Calculated properties

Compound; Space group; Method; Result
ZrP2Se6; R3, No. 146; r²SCAN+rVV10; "mn* parallel to the (001) plane 1.5 m_e; electron m* (∥ c) 2.6 m_e"
TlPdInF6; C2, No. 5; r2SCAN; "electron effective mass at 2° from [101] 7.9 m_e; effective electron mass m*e (∥ [10−1]) 44 m_e; electron m* (∥ b) 47 m_e"
Rb2BiF7; C2/c, No. 15; r2SCAN; "electron m* (∥ c) 1.3 m_e; electron m* (∥ b) 1.3 m_e; effective electron mass along a* 1.6 m_e"
CsLi2(NH2)3; Cmcm; r²SCAN+rVV10; "electron m* (∥ c) 0.44 m_e; electron effective mass along the a axis 0.45 m_e; electron m* (∥ b) 0.58 m_e"
Ra2SrF6; Immm, No. 71; r2SCAN; "electron effective mass along the a axis 0.45 m_e; electron m* (∥ c) 0.46 m_e; electron m* (∥ b) 0.48 m_e"
Ba3SrCa2S6; C2/m, No. 12; r²SCAN+rVV10; "electron mass 12° off the a-axis 0.44 m_e; effective mass of electrons in the plane perpendicular to that direction 0.45 m_e"
BaGdAgSeS2; Cmcm, No. 63; r²SCAN+rVV10; "electron effective mass along the a axis 0.54 m_e; electron m* (∥ c) 1.3 m_e; electron m* (∥ b) 1.5 m_e"
YCuOSe; P4/nmm, No. 129; r2SCAN; "mn* parallel to the (001) plane 0.26 m_e; electron m* (∥ c) 0.44 m_e"
dysprosium hexacyanocobaltate; P63/mmc, No. 194; r2SCAN; "mn* parallel to the (001) plane 2.0 m_e; electron m* (∥ c) 1.8 m_e"
LiTl(CO3)2; R-3, No. 148; r2SCAN; "mn* parallel to the (001) plane 0.69 m_e; electron m* (∥ c) 30 m_e"
C10H14Cl2N10O; P2/c; r²SCAN+rVV10; "electron effective mass along the a axis 2.6 m_e; electron m* (∥ b) 6.3 m_e"
BaMgBe2(BO3)2F2; P-3c1, No. 165; r2SCAN; "mn* parallel to the (001) plane 0.56 m_e; electron m* (∥ c) 0.52 m_e"
BaSm2Sc2O7; P42/mnm; r2SCAN; "mn* parallel to the (001) plane 0.56 m_e; electron m* (∥ c) 20 m_e"
LiThBr5; C2/c; r²SCAN+rVV10; effective electron mass m*e (∥ [101]) 9.0 m_e
Pb2TmSbO6; R-3, No. 148; r2SCAN; "mn* parallel to the (001) plane 0.46 m_e; electron m* (∥ c) 0.37 m_e"
CaAg2ZrF8; Pmmm; r2SCAN; "electron m* (∥ b) 0.58 m_e; electron m* (∥ c) 0.74 m_e; electron effective mass along the a axis 0.76 m_e"